Computed values

crystal	symmetry	system	method	remark	result
La₂SnSe (lanthanum tin selenide)	I4₁/amd	(001)-oriented surface	r2SCAN+rVV10	-	γ_surf 0.72 J/m2
YAuS₂ (yttrium gold sulfide)	R-3m	-	DFT-HSE06	-	enthalpy of formation -1.49 eV/atom
Sc-Ni-Au compound ScNi₄Au	F-43m	(211)-oriented surface	DFT-r2SCAN	-	γ_surf 2.08 J/m2
Sc₃TiO₆ (scandium titanium oxide)	Ia-3	-	DFT-r2SCAN	-	average volume per atom 11.6 Å³ per atom
Ca-Cu-Zn compound CaCu₂Zn₉	I4₁/amd	(321)-oriented surface	DFT-r2SCAN	-	γ_surf 1.23 J/m2
NaTl2ScF6	Fm-3m	-	DFT-HSE06	-	calculated lowest direct bandgap 5.72 eV
Mg₅Te₄Se	P3m1	-	r2SCAN+rVV10	-	incompressibility 40 GPa
hauerite (MnS2)	Pa-3	-	DFT-r2SCAN	-	modulus of rigidity 39 GPa; tensile modulus 98 GPa
cubic antiperovskite Ca₃PN	-	(110)-oriented surface	r2SCAN+rVV10	-	γ_surf 0.96 J/m2
Ag₂HgSnTeSe₃	Cm	-	optB86b-vdW	-	enthalpy of formation -0.14 eV/atom
RbGeBr₃	Pna2₁	-	r2SCAN+rVV10	-	density 3.90 g/cm^3; energy above the convex hull of competing phases -5 meV atom⁻¹; cohesive energy 3.05 eV/atom
NiCrO4	Cmcm	-	r2SCAN+DMFT at 600 K, paramagnetic	-	max. local √⟨m_z²⟩ (DMFT) 1.85 Bohr magnetons; maximum persistent local magnetic moment along one axis in the paramagnetic state (DMFT) 1.78 Bohr magnetons; paramagnetic DMFT band gap 1.9 eV
In₂SnS (indium tin sulfide)	I-42d	-	r2SCAN+rVV10	-	density 5.17 g/cm^3; energy above the convex hull of competing phases 80 meV atom⁻¹; cohesive energy 3.24 eV/atom; electronic DOS g(E_F) 0.00 per eV per atom
Gd-Fe-Al compound GdFeAl₄	Pmma	-	r2SCAN+DMFT at 600 K with a fixed double counting	-	DMFT magnetic-ion character of the band-edge states (lesser of the two edge values, 0 if there is no gap or a broad band defines it) 0.00 %
Be₂TeS	I-42d	-	r2SCAN+rVV10	-	incompressibility 77 GPa
AgVAs₂S₆	P1	-	r2SCAN+rVV10	-	max. atomic moment 1.72 Bohr magnetons; volume magnetization μ_0M 0.11 T; energy of the lowest non-ferromagnetic order relative to the ferromagnetic state 2 meV per magnetic atom
BiNb₂O₆F	Imma	(110)-oriented surface	DFT-r2SCAN	perhaps lowered by a distortion	γ_surf 0.57 J/m2
Mn₂NiPtSb₂ (manganese nickel platinum antimonide)	R3m	(11-23)-oriented surface	DFT-r2SCAN	-	γ_surf 1.28 J/m2
Ca₃VO₆ (calcium vanadium oxide)	R-3	-	DFT-r2SCAN	-	enthalpy of formation -2.79 eV/atom
Mo-Ru compound MoRu₂	C2/m	-	DFT-r2SCAN	-	density 11.62 g/cm^3; energy above the convex hull of competing phases 53 meV atom⁻¹; cohesive energy 6.07 eV/atom; electronic DOS g(E_F) 0.75 per eV per atom
Ni-Rh compound Ni₃Rh₄	I4/mmm	-	DFT-r2SCAN	the magnetic order is undecided	max. atomic moment 1.03 Bohr magnetons; volume magnetization μ_0M 0.78 T; absolute value of the spin polarization at E_F 20.7 %; energy of the lowest non-ferromagnetic order relative to the ferromagnetic state 3 meV per magnetic atom
AgCr₂S₄ (silver chromium sulfide)	Fd-3m	-	PBEsol+DMFT at 600 K with a fixed double counting	-	DMFT magnetic-ion character of the band-edge states (lesser of the two edge values, 0 if there is no gap or a broad band defines it) 0.00 %; site-averaged persistent magnetic moment μ_Cr in DMFT 2.99 Bohr magnetons
AlSiCN	P3m1	-	DFT-HSE06	-	calculated electronic band gap 4.41 eV
Hf₂N (hafnium nitride)	P4₂/mnm	-	derived from r2SCAN and from the RPA on formation and cohesion (on r2SCAN's orbitals)	-	absolute deviation of the functional's formation energy E_f from the RPA value 0.128 eV/atom